First-principles data

rutile-type WO2, (100) facet, 12.5 Å film; AM05; density of states within about 0.2 eV of the Fermi level: 0.279 states/eV per atom
ZrS, (110)-oriented film, about 8 Å thick, with P for the outermost S; GGA-PBE; density of states within about 0.2 eV of the Fermi level: 0.537 states/eV per atom
Pt2CoFe (space group Pmmm), (110) facet, 4.3 Å film; BLYP; density of states within about 0.2 eV of the Fermi level: 1.060 states/eV per atom; spin polarisation near the Fermi level: -55.92 %; largest spin moment on one atom: 3.124 μB
TaHfB2 (space group P4/mmm), (110) facet, 7.0 Å film; r2SCAN+rVV10 (remark: doubtful); density of states within about 0.2 eV of the Fermi level: 0.626 states/eV per atom
zinc blende TaC, (110) facet, 5.1 Å film; r2SCAN+SOC; density of states within about 0.2 eV of the Fermi level: 0.302 states/eV per atom
TiSi (space group Cmmm), (100) facet, 7.3 Å film; GGA-PBE; density of states within about 0.2 eV of the Fermi level: 0.731 states/eV per atom
δ′-NbN (space group P63/mmc), (10-10) surface, 5.1 Å film; GGA-PBEsol; density of states within about 0.2 eV of the Fermi level: 0.796 states/eV per atom
TaN (space group P63/mmc), (10-10) facet, 5.0 Å film; r2SCAN+rVV10; density of states within about 0.2 eV of the Fermi level: 0.490 states/eV per atom
PdNiGe2 (space group Pmn21); GGA-PBE; density of states within about 0.2 eV of the Fermi level: 0.261 states/eV per atom
ordered Si0.5Ge0.5 (space group Iba2); r2SCAN+rVV10; density of states within about 0.2 eV of the Fermi level: 0.076 states/eV per atom
Ni3Hf (space group R-3m), (0001) facet, 12.7 Å film; r2SCAN+rVV10; density of states within about 0.2 eV of the Fermi level: 0.415 states/eV per atom
Ag (space group R-3m); GGA-PBE; density of states within about 0.2 eV of the Fermi level: 0.280 states/eV per atom; mean Fermi velocity: 13.33 10⁵ m/s
Ni3Sn (space group Pmmn), (100) surface, 4.2 Å film; GGA-PBEsol; density of states within about 0.2 eV of the Fermi level: 1.477 states/eV per atom
AlCo (space group C2/m), (001) facet, 7.8 Å film; r²SCAN; density of states within about 0.2 eV of the Fermi level: 0.488 states/eV per atom; spin polarisation near the Fermi level: -3.97 %; largest spin moment on one atom: 1.459 μB
ZrN (space group P63/mmc); GGA-PBEsol; density of states within about 0.2 eV of the Fermi level: 0.344 states/eV per atom; mean Fermi velocity: 5.678 10⁵ m/s
L10 NiZn (space group P4/mmm), (110) surface, 5.8 Å film; GGA-PBEsol; density of states within about 0.2 eV of the Fermi level: 0.457 states/eV per atom
RhMg, (110)-oriented film, about 11 Å thick; PBE+SOC; density of states within about 0.2 eV of the Fermi level: 0.827 states/eV per atom
B2 MnNi, (110) facet, 10.1 Å film; GGA-PBEsol; density of states within about 0.2 eV of the Fermi level: 0.648 states/eV per atom; spin polarisation near the Fermi level: -24.57 %; largest spin moment on one atom: 3.680 μB
Fe2NiSi (space group F-43m), (110) surface, 3.9 Å film; GGA-PBE; density of states within about 0.2 eV of the Fermi level: 0.792 states/eV per atom; spin polarisation near the Fermi level: -29.46 %; largest spin moment on one atom: 2.919 μB
Al2Ni2CoTi (space group Amm2), (010) facet, 6.2 Å film; LDA; density of states within about 0.2 eV of the Fermi level: 0.674 states/eV per atom
CuAl2 (space group P2/m), (001) facet, 6.6 Å film; LDA; density of states within about 0.2 eV of the Fermi level: 0.503 states/eV per atom
TiVCN (space group P4/mmm), (110) surface, 6.2 Å film; GGA-PBEsol; density of states within about 0.2 eV of the Fermi level: 0.642 states/eV per atom
WMo, (010) film, about 9 Å thick ({110} on the underlying cubic axes), with Ta for the outermost Mo; SCAN; density of states within about 0.2 eV of the Fermi level: 0.621 states/eV per atom
W3Ti2 (space group C2/m), (100) facet, 19.3 Å film; GGA-PBE; density of states within about 0.2 eV of the Fermi level: 1.094 states/eV per atom
MnFe (space group Pm-3m), (110) surface, 3.9 Å film; GGA-PBEsol (remark: doubtful); density of states within about 0.2 eV of the Fermi level: 1.431 states/eV per atom; spin polarisation near the Fermi level: 38.00 %; largest spin moment on one atom: 2.934 μB
MnFe2Co (space group P4mm), (110) surface, 3.9 Å film; r²SCAN; density of states within about 0.2 eV of the Fermi level: 0.689 states/eV per atom; spin polarisation near the Fermi level: -55.51 %; largest spin moment on one atom: 3.689 μB
GaP, (0001)-oriented film, about 13 Å thick, with In for the outermost Ga; GGA-PBE; density of states within about 0.2 eV of the Fermi level: 0.558 states/eV per atom
AlAgLi2 (space group F-43m), (110) facet, 4.4 Å film; GGA-PBE (remark: doubtful); density of states within about 0.2 eV of the Fermi level: 0.326 states/eV per atom
TaB, (001)-oriented film, about 8 Å thick, with Mo for the outermost Ta; BLYP; density of states within about 0.2 eV of the Fermi level: 0.575 states/eV per atom
Cu2MoTi (space group Pmn21); GGA-PBE; density of states within about 0.2 eV of the Fermi level: 1.124 states/eV per atom
NbAl5 (space group P6322), (10-10) surface, 8.7 Å film; GGA-PBE; density of states within about 0.2 eV of the Fermi level: 0.541 states/eV per atom
SnCuInAg (space group Pmn21), (100) facet, 6.2 Å film; LDA (remark: doubtful); density of states within about 0.2 eV of the Fermi level: 0.448 states/eV per atom